Al2Si2Se7 (C2) was studied in a fit to the RPA's screening (on r2SCAN's bands), where its inverse range of the screening equals 1.19 Å⁻¹.

Within a fit to the RPA's screening (on r2SCAN's bands), W6PoSe6S5 (P31m) is found to have an inverse range of the screening of 1.34 Å⁻¹.